{"formula": "monolayer of MoS2, with one top S in 16 missing", "case": "recoil ejection of S from the surface, kick along the outward normal to the S atom, which has 3 S-Mo bonds to the surface and is outermost, 1.40 nm² cell at 0 K", "xc": "r2SCAN molecular dynamics", "remark": "not checked against measurements", "outward kinetic energy left to the S once it has escaped (estimated after a recoil of 6.603 eV) [eV]": 0.21, "outward kinetic energy left to the S once it has escaped (estimated after a recoil of 8.825 eV) [eV]": 2.53}